First-principles data

compound  space group  case  functional  remark  result
zinc-blende InP  F-43m  Mg on In's site next to O on P's site, in its lowest form at each charge  HSE06  -  V_rel (q = 0) -26.5 Å^3; dE_f/dε for biaxial strain in the (001) plane, tension positive, q = 0 107 meV/%; lowest slope of formation energy vs. tensile strain among defect orientations, uniaxial stress along [110], charge 0 52 meV/%; rate of change of the formation energy with uniaxial-stress tensile strain along [110], q = 0, highest value over orientations 54 meV/%
zircon-type hafnium silicate  -  substitutional Ni impurity at the Hf site (NiHf), ground-state structure at each charge state q  DD-r²SCAN  not checked against measurements  relaxation volume in charge state -2 with the Fermi level at the valence band maximum 2.3 Å^3; Ω_rel for q = -2 with E_F at the conduction-band minimum -5.5 Å^3